| Crystal | Case | Method | Remark | Result |
|---|---|---|---|---|
| Mn substituting for Al at the Σ3 (112)[1-10] symmetric tilt grain boundary in L12 Al3Sc | most stable site, one solute atom per 1.64 nm² | r2SCAN | - | distance between the manganese solute and its closest aluminum neighbor 2.77 Å; distance between the manganese solute and its closest scandium neighbor 2.89 Å; Q_Bader(Mn solute) -0.06 e; magnetic moment of the Mn solute (Hirshfeld) 3.84 Bohr magnetons; atomic volume of the Mn solute (Voronoi) 18.4 Å^3 |
| Mn substitution for Sc at the coincidence-lattice interface between Al3Sc(111) and O-terminated α-quartz SiO2(0001) | most favorable segregation site, 1 solute per 0.87 nm², supercell with 3:4 surface cells, rotation angle 30°, in-plane strains in SiO2 of 1.7% and 1.7% | r2SCAN | an idealized interface, with no sites tried inside the SiO2; the partner has distorted; a lower structure may exist | distance between the manganese solute and its closest aluminum neighbor 2.58 Å; magnetic moment of the Mn solute (Hirshfeld) 3.37 Bohr magnetons; atomic volume of the Mn solute (Voronoi) 15.7 Å^3 |